At the r²SCAN, for one domain at 0 K level, NaMgSeCl (Pmc21) shows a size of the longitudinal piezoelectric coefficient d along c of 23.4 pC/N. At the phonons alone in r²SCAN, at 300 K level, tetragonal intermetallic SrMg2Ga2 (I4/mmm, tetragonal) shows a mean free path of electrons at 300 K in r2SCAN of 10.7 nm. According to rev-vdW-DF2, AlPS4 (P222) has a magnetic moment of 0.00 μB per atom. At the DFT-r2SCAN level, high-pressure rhombohedral KClO3 shows a formation energy of -0.80 eV per atom. In experiments on KClO3 (P21/m), the formation enthalpy is -0.825 eV/atom (single crystal, 298 K). According to DFT-r2SCAN, tetragonal intermetallic RhIn2 (P4/mmm, tetragonal) has a volume of 21.1 Å³ per atom. According to PBEsol, of the electrons alone, tetragonal NaAlS2 (sodium aluminum sulfide) (I4/mcm, tetragonal) has a refractive index of 2.205 and a birefringence of 0.159. At the DFT-r2SCAN level, NdRuSi3 (I4mm) shows a density of 6.21 g/cm³, an energy above competing phases of 12 meV/atom and a states at Fermi level of 0.34 per eV per atom. At the DFT-PBEsol level, TiCuAuZn (F-43m) shows a logarithmic mean energy of the phonons that couple of 5.8 meV, a London penetration depth without defects of 66 nm, a coherence length without defects of 918 nm, a product of λ and the phonons' mean square energy of 76 meV² and a thermodynamic critical field at 0 K of 4 mT. At the r²SCAN+rVV10 level, trigonal Na2Zr(OH)6 (P-3, trigonal) (remark: without LO-TO splitting) shows a highest zone-center phonon of 3665 cm⁻¹. According to r²SCANh, tetragonal Cs2CuHCl6 (I4/mmm, tetragonal) has a magnetic moment of 0.00 μB per atom. At the r²SCAN+rVV10 level, monoclinic K2SiTe3 (P21/m, monoclinic) shows a formation energy of -0.67 eV per atom. According to G0W0@r²SCAN (with r²SCAN's spin-orbit coupling added), orthorhombic NaSr2SbO (Cmcm, orthorhombic) has a computed least direct gap by G0W0 with spin-orbit coupling of 2.44 eV and a computed excess of the least direct gap over the band gap by G0W0 with spin-orbit coupling of 0.24 eV. According to the Bethe-Salpeter equation (on r²SCAN's bands), monoclinic Hg5Cl4 (mercury chloride) (C2/m, monoclinic) has a binding energy of the lowest singlet exciton by the Bethe-Salpeter equation of 0.349 eV, a height of the first bright exciton above the lowest singlet of 0.000 meV and a separation of the lowest singlet from the first that isn't dark of 0.000 meV. According to DFT-r2SCAN, orthorhombic Th3C2As (Fddd, orthorhombic) has a computed band gap of 0.00 eV. According to PET-MAD, in a cluster expansion on structures that the potential relaxed and DFT didn't, NbRh2B2 (P31) (pair: Nb Rh) has a disordering temperature by a learned potential's cluster expansion of 3664 K, a share of antisites at 1000 K by a learned potential's cluster expansion of 0.0 % and an ordering energy by a learned potential's cluster expansion of 169 meV per atom. At the r²SCAN+rVV10 level, orthorhombic Gd2SnO2Br4 (Imm2, orthorhombic) shows a largest atomic moment of 6.84 μB, a magnetisation of 0.00 T and a lead of parallel spins over the best other order of -4.7 meV per magnetic atom. According to DFT-r2SCAN, Li2Pd2Bi (R-3m) has a share of sunlight that a flat surface absorbs of 35 %, a plasmonic quality −ε1/ε2 at 633 nm of 0.94, a reflectance at 633 nm of 68 % and a transmittance of daylight through a film 10 nm thick of 43 %. According to r²SCAN+rVV10, from the Fermi surface, Sc3ZrC3 (Amm2) has a mean plasma frequency of 2.14 eV. According to DFT-PBEsol, Li2ZnAl2O5 (Cc) has a magnetic moment of 0.00 μB per atom. According to DFT-r2SCAN, orthorhombic CsHfF5 (cesium hafnium fluoride) (Cmm2, orthorhombic) has a magnetic moment of 0.00 μB per atom. At the DFT-PBEsol level, tetragonal LiAlSiS4 (I-4, tetragonal) shows a formation energy of -0.98 eV per atom. According to DFT-r2SCAN, CeHf2O6 (Pca21) has a largest longitudinal piezoelectric stress coefficient of 2.78 C/m², a largest longitudinal piezoelectric strain coefficient of 16.8 pC/N, a largest longitudinal piezoelectric voltage coefficient of 62.1 mV m/N, a largest piezoelectric shear coefficient of 25.9 pC/N, a hydrostatic piezoelectric coefficient of 27.8 pC/N and a largest coupling of a longitudinal thickness vibration of 14.9 %. At the the Bethe-Salpeter equation (on r²SCAN's bands, from G0W0's gap) level, orthorhombic PtF4 (platinum fluoride) (Fdd2, orthorhombic) shows a computed photon energy of the first bright exciton (counted from G0W0's gap) of 2.33 eV. According to r²SCAN+rVV10, Cs2BrCl5 (P2/m) has a formation energy of -1.34 eV per atom.